DFT results

r²SCAN run on Au3Cu5 [Cmmm], +2.4% biaxial strain in the (001) plane finished: volume = 14.0 Å³/atom